DFT results

ensemble Monte Carlo (on r2SCAN's valleys corrected by HSE06) gives Cu2BeSnS4 [I-4] (bands: hse06, direction: fastest, kelvin: 300, field: 100, length: 50) a longitudinal electron mobility (∥ E, Monte Carlo) of 690 cm²/Vs.